Calculated properties

At the r²SCAN level, Ca(ClO4)2 (P-3) shows a total magnetic moment per atom of 0.00 μB/atom.